DFT results

[r2SCAN meta-GGA] tetragonal AgAlSi₂As₄ (I-42m): density ρ = 4.57 g/cm³, signed distance to the hull of all other phases (positive above) = 103 meV per atom, E_coh = 3.54 eV atom⁻¹
[r2SCAN+rVV10] wurtzite BeSe (P63mc): density ρ = 4.28 g/cm³, E_coh = 4.23 eV atom⁻¹; vs experiment: BeSe (F-43m): cohesive energy = 3.76 eV per atom (heats of formation); BeSe (sphalerite, F-43m): density = 4.315 g/cm³
[r2SCAN meta-GGA] tetragonal calcium copper oxide (CaCu₂O₄) (I4₁/a): density ρ = 5.02 g/cm³, signed distance to the hull of all other phases (positive above) = -76 meV per atom, E_coh = 4.54 eV atom⁻¹
[GGA-PBEsol] cubic Mg-Rh-Ag compound Mg₂RhAg (Fm-3m): density ρ = 6.78 g/cm³, electronic density of states at the Fermi level N(EF) = 0.39 per eV per atom
[r2SCAN meta-GGA] tetragonal ZrSiSe (P4/nmm): density ρ = 5.86 g/cm³, signed distance to the hull of all other phases (positive above) = -87 meV per atom, E_coh = 5.50 eV atom⁻¹, electronic density of states at the Fermi level N(EF) = 0.09 per eV per atom; vs experiment: density = 5.98 g/cm³ (tetragonal, X-ray density)
[r2SCAN meta-GGA] MgAgAs (F-43m): density ρ = 5.54 g/cm³, E_coh = 2.87 eV atom⁻¹, electronic density of states at the Fermi level N(EF) = 0.002 per eV per atom
[r2SCAN meta-GGA] orthorhombic silver nickel fluoride (AgNi₄F₁₂) (Pnnn): density ρ = 4.54 g/cm³, signed distance to the hull of all other phases (positive above) = 29 meV per atom, E_coh = 3.80 eV atom⁻¹
[optB86b-vdW] rhombohedral hafnium ruthenium antimonide (Hf₂Ru₃Sb₂) (R3m): density ρ = 11.85 g/cm³, signed distance to the hull of all other phases (positive above) = -23 meV per atom
[r2SCAN meta-GGA] HfTa2Sb (Cmcm), no spin: density ρ = 13.85 g/cm³, E_coh = 6.51 eV atom⁻¹, electronic density of states at the Fermi level N(EF) = 0.475 per eV per atom
[r2SCAN+rVV10] trigonal MgSn₃Se₄S₂Cl₂ (P-3m1): density ρ = 4.65 g/cm³, signed distance to the hull of all other phases (positive above) = 14 meV per atom, E_coh = 3.55 eV atom⁻¹
[r2SCAN+rVV10] triclinic (NH₄)₂K₁₀LiZn₆RhF₂₈ (P1): density ρ = 3.53 g/cm³, signed distance to the hull of all other phases (positive above) = 42 meV per atom, E_coh = 3.85 eV atom⁻¹
[r2SCAN meta-GGA] orthorhombic Al₅O₃N₃ (Pmm2): density ρ = 3.01 g/cm³, signed distance to the hull of all other phases (positive above) = 117 meV per atom, E_coh = 5.99 eV atom⁻¹
[r2SCAN meta-GGA] RaHfO3 (Pm-3m): density ρ = 10.01 g/cm³, signed distance to the hull of all other phases (positive above) = -55 meV per atom, E_coh = 6.84 eV atom⁻¹
[r2SCAN meta-GGA] rhombohedral CaGe₂B₆ (R3m): density ρ = 3.44 g/cm³, E_coh = 5.37 eV atom⁻¹
[r2SCAN+rVV10] cubic PtSeS (F-43m): density ρ = 7.75 g/cm³, signed distance to the hull of all other phases (positive above) = 15 meV per atom, E_coh = 4.39 eV atom⁻¹
[r2SCAN meta-GGA] Heusler Fe₂VGe: density ρ = 8.22 g/cm³, signed distance to the hull of all other phases (positive above) = 62 meV per atom, E_coh = 4.61 eV atom⁻¹, electronic density of states at the Fermi level N(EF) = 0.34 per eV per atom
[r2SCAN+rVV10] tetragonal Ta₅SiSb₂ (I4/mcm): density ρ = 13.87 g/cm³, signed distance to the hull of all other phases (positive above) = 108 meV per atom, E_coh = 6.77 eV atom⁻¹, electronic density of states at the Fermi level N(EF) = 0.43 per eV per atom
[r2SCAN meta-GGA] triclinic magnesium niobium oxide (MgNb₆O₁₆) (P1): density ρ = 5.04 g/cm³, signed distance to the hull of all other phases (positive above) = 61 meV per atom, E_coh = 6.58 eV atom⁻¹
[r2SCAN meta-GGA] hexagonal AgGa₂AsS₂ (P6₃mc): density ρ = 4.86 g/cm³, signed distance to the hull of all other phases (positive above) = 6 meV per atom, E_coh = 3.46 eV atom⁻¹
[r2SCAN meta-GGA] tetragonal Ru-Pt compound RuPt₅ (P4/mmm): density ρ = 19.89 g/cm³, signed distance to the hull of all other phases (positive above) = 6 meV per atom, E_coh = 5.79 eV atom⁻¹, electronic density of states at the Fermi level N(EF) = 1.33 per eV per atom
[r2SCAN meta-GGA] Al20Si4P15 (I-4m2): density ρ = 2.29 g/cm³, signed distance to the hull of all other phases (positive above) = 62 meV per atom, E_coh = 4.13 eV atom⁻¹, electronic density of states at the Fermi level N(EF) = 0.07 per eV per atom
[r2SCAN+rVV10] HgMoAsPSe2 (P3m1), no spin: density ρ = 6.90 g/cm³, E_coh = 3.47 eV atom⁻¹
[r2SCAN+U+rVV10] orthorhombic CuGeO₃: density ρ = 5.26 g/cm³, signed distance to the hull of all other phases (positive above) = 43 meV per atom; vs experiment: density = 5.11 g/cm³
[r2SCAN meta-GGA] cubic Ta₆GeSb (Pm-3): density ρ = 15.02 g/cm³, signed distance to the hull of all other phases (positive above) = 79 meV per atom, E_coh = 6.94 eV atom⁻¹, electronic density of states at the Fermi level N(EF) = 0.78 per eV per atom
[r2SCAN+rVV10] tetragonal zinc indium tin phosphide (ZnIn₂SnP₄) (I-42m): density ρ = 4.67 g/cm³, signed distance to the hull of all other phases (positive above) = 8 meV per atom, E_coh = 3.38 eV atom⁻¹
[r2SCAN meta-GGA] triclinic gadolinium molybdenum oxide (Gd₂Mo₄O₁₅) (P-1): density ρ = 4.88 g/cm³, signed distance to the hull of all other phases (positive above) = 0 meV per atom, E_coh = 6.07 eV atom⁻¹
[r2SCAN meta-GGA] GdMnNi2Sb2 (I-42d): density ρ = 8.05 g/cm³, signed distance to the hull of all other phases (positive above) = 103 meV per atom, E_coh = 4.17 eV atom⁻¹, electronic density of states at the Fermi level N(EF) = 0.29 per eV per atom
[r2SCAN meta-GGA] LiMo3O6 (P6322): density ρ = 5.77 g/cm³, signed distance to the hull of all other phases (positive above) = 95 meV per atom, E_coh = 5.55 eV atom⁻¹, electronic density of states at the Fermi level N(EF) = 0.36 per eV per atom
[r2SCAN meta-GGA] CaC2 (I4/mmm): density ρ = 2.23 g/cm³, signed distance to the hull of all other phases (positive above) = 94 meV per atom, E_coh = 5.91 eV atom⁻¹; vs experiment: density = 2.22 g/cm³ (specific gravity)
[r2SCAN meta-GGA] monoclinic Ca-Pd-Sn compound Ca₂Pd₂Sn (C2/c): density ρ = 5.99 g/cm³, signed distance to the hull of all other phases (positive above) = -8 meV per atom, E_coh = 3.94 eV atom⁻¹, electronic density of states at the Fermi level N(EF) = 0.63 per eV per atom
[r2SCAN meta-GGA] tetragonal Pd-Au-In compound Pd₄Au₃In (I4/mmm): density ρ = 14.29 g/cm³, signed distance to the hull of all other phases (positive above) = 10 meV per atom, E_coh = 3.94 eV atom⁻¹, electronic density of states at the Fermi level N(EF) = 0.27 per eV per atom
[r2SCAN+U] orthorhombic copper zinc tantalum oxide (CuZnTa₂O₇) (Pca2₁): density ρ = 8.07 g/cm³, signed distance to the hull of all other phases (positive above) = 35 meV per atom